Simulation summary

Within GGA-PBEsol, N5VW4 (I4/m) (1.5 GPa) is found to have a spin polarization P close to the Fermi level of 54.47 %.
CoFe2Ni (Pmm2) ([001], [010] shear strain component = +3.6%) was studied in GGA-PBEsol (remark: doubtful), where its spin polarization P close to the Fermi level equals -23.55 %.
Fe4MnNb (P-6m2) was studied in GGA-PBEsol, where its spin polarization P close to the Fermi level equals -0.35 % and its maximum local spin moment equals 2.957 Bohr magnetons.
Within GGA-PBE, Mn2NF (R-3m) (remark: not the ground state; doubtful) is found to have a spin polarization P close to the Fermi level of 13.95 %.
KFe2Sb2 (I4/mmm) (on the lattice of KFe2As2) was studied in GGA-PBEsol, where its spin polarization P close to the Fermi level equals -30.46 % and its maximum local spin moment equals 1.509 Bohr magnetons.
Co5La (P6/mmm) (at the lattice parameters of LaPt5) was studied in GGA-PBEsol, where its spin polarization P close to the Fermi level equals -82.34 % and its maximum local spin moment equals 1.819 Bohr magnetons.
Within GGA-PBE, CuNdO2 (I4_1/amd) is found to have a spin polarization P close to the Fermi level of 88.63 % and a maximum local spin moment of 2.808 Bohr magnetons.
C5CrTa3V (R3m) was studied in GGA-PBE, where its spin polarization P close to the Fermi level equals 9.75 %.